Computed values

Task: estimate the r²SCAN+rVV10 result for Sb$_2$Se (C2/m).
Answer: states at the Fermi level 0.32 per eV per atom

Q: What does r2SCAN give for MnPdAs6 (C2/m)?
A: The states at the Fermi level is 0.41 per eV per atom.